Simulation summary

Sr2VInAl2S8 [P-42m] | PBEsol | bulk modulus B_0: 37 GPa
CaZn3Al [No. 107] | PET-MAD-S 1.6 (machine-learned potential) | bulk modulus B_0: 61 GPa
Be2GeSiAs4 [No. 82] | MACE-MPA-0+D3(BJ) (machine-learned potential) | bulk modulus B_0: 87 GPa
ordered Ta2W0.5Mo0.5 [No. 123] | PBEsol | bulk modulus B_0: 233 GPa